Computed values

| crystal | space group | system | functional | remark | result | measured |
|---|---|---|---|---|---|---|
| tetragonal tungsten phosphide | I4$_1$md | - | DFT-PBE | - | density of states within about 0.2 eV of the Fermi level 0.546 states/eV per atom; mean Fermi velocity 4.660 10⁵ m/s | - |
| TiSi4C5 | R3m | - | DFT-PBE | - | density 3.320 g/cm³; mean distance to the nearest neighbour 1.911 Å; lattice constant a 3.130 Å; lattice constant c 38.95 Å; mean distance from the Ti site to its 4 nearest neighbours 2.013 Å | - |
| trigonal SnSi$_3$Ge$_4$ | P3m1 | biaxially strained by +0.5% in the (11$\bar{2}$0) plane | DFT-PBEsol | - | density of states within about 0.2 eV of the Fermi level 0.047 states/eV per atom; energy relative to the unstrained cell 0.491 meV/atom; mean in-plane stress, positive in tension 0.776 GPa | - |
| Ge3SSeTe | P3m1, trigonal | - | DFT-PBEsol | - | calculated smallest direct gap 0.371 eV | - |
| tetragonal Mn$_6$CuAlC$_2$ | P4/mmm | - | DFT-r2SCAN | - | magnetic moment 1.92 μB per atom | - |
| rhombohedral Ga$_4$AlP$_2$As$_3$ | R3m | biaxially strained by +1% in the (0001) plane, cell otherwise fixed | DFT (LDA) | - | mean distance to the nearest neighbour 2.397 Å; shortest distance from Ga to its first shell of neighbours 2.354 Å; longest distance from Ga to its first shell of neighbours 2.437 Å | - |
| orthorhombic FePdB$_2$ | Amm2 | - | DFT-PBE | - | volume 9.4 Å³ per atom | - |
| In2GaAl2P5 | R3m | +1.2% uniaxial strain along [1-100] | DFT-r2SCAN | - | volume 22.6 Å³ per atom | - |
| monoclinic NaLiMn$_2$O$_4$ | P2 | -3% [001] uniaxial strain | DFT-PBEsol | - | lattice constant a 2.827 Å; lattice constant b 5.872 Å; lattice constant c 4.715 Å; density 4.324 g/cm³; mean distance to the nearest neighbour 1.966 Å; shortest distance from O to its first shell of neighbours 1.870 Å | - |
| monoclinic TiGeSi$_4$N$_8$ | Pm | - | DFT-PBEsol | - | hole mass (harmonic mean over directions) 1.061 m_e | - |
| monoclinic SnSi$_2$O$_6$ | C2 | - | AM05 | - | bulk modulus 36 GPa | - |
| Mo2SSe3 | Imm2 | +1% biaxial strain in the (010) plane | PET-OMAD-S+D3(BJ) (machine-learned potential) | - | energy relative to the unstrained cell 2.695 meV/atom; mean in-plane stress, positive in tension 2.361 GPa | - |
| monoclinic tellurium | C2/m | - | DFT-PBE | - | density of states within about 0.4 eV of the Fermi level 0.550 states/eV per atom | - |
| Li2SbNbO6 | R-3 | +2% uniaxial strain along [11-20] | PW91 | - | calculated band gap 2.81 eV | - |
| Hg7S6Se | R3m | - | SevenNet-l3i5 (machine-learned potential) | - | bulk modulus 48 GPa | - |
| orthorhombic GaAlN$_2$ | Pmn2$_1$ | - | HSE06@PBE | - | calculated smallest direct gap 4.272 eV | - |
| cubic NaPbI$_3$ | Pm$\bar{3}$m | - | DFT-PBEsol | - | electron effective mass 0.16 electron masses | - |
| FeCo2B | Pnma | - | DFT-PBE | - | magnetic moment 1.13 μB per atom | - |
| monoclinic TaVSe$_5$ | Pm | biaxially strained by +2% in the (001) plane, cell otherwise fixed | DFT (LDA) | doubtful: the gap is so narrow that the bands may be inverted | electron effective mass 1.74 electron masses | - |
| tetragonal ZnLa$_4$HgSe$_8$ | I$\bar{4}$ | biaxially strained by +2% in the (001) plane | DFT-PBE | - | strain normal to the (001) plane -1.966 % | - |
| rhombohedral Bi$_2$ScAlO$_6$ | R3 | - | MACE-MPA-0 (machine-learned potential) | - | shear modulus (Hill average) 50.66 GPa; Young's modulus (Hill average) 128.8 GPa; elastic constant C11 210.2 GPa; elastic constant C12 92.83 GPa; elastic constant C13 30.17 GPa; elastic constant C33 148.9 GPa | - |
| monoclinic Sn$_3$Ge$_5$Se$_7$Te | Pm | shear strain of +5.4% between the [100] and [010] directions | MS2 | - | calculated smallest direct gap 0.636 eV | - |
| trigonal W$_2$SSe$_3$ | P3m1 | -1.5% [1$\bar{1}$00] uniaxial strain | DFT (LDA) | doubtful | electron effective mass 0.43 electron masses | - |
| zinc-blende CdSe | F-43m | - | DFT-PBEsol | - | calculated band gap 0.44 eV | band gap = 1.7 eV (sphalerite, 300 K, direct) |